KEuP4O12 (P21) / DFT (r2SCAN) / formation energy relative to the convex hull 0.0 meV/atom / cohesive energy 5.37 eV per atom / mass per unit volume 3.47 g/cm^3